Te3S (P3121)
functional: r2SCAN
m*_DOS,e: 0.82 mₑ
electron effective mass in the lightest direction: 0.39 mₑ
heaviest principal electron mass: 0.54 mₑ
energy of the next band above the CBM at the same k-point, relative to the CBM: 1.20 eV
valence-band DOS effective mass: 2.98 mₑ
lowest hole effective mass in any crystal direction: 0.25 mₑ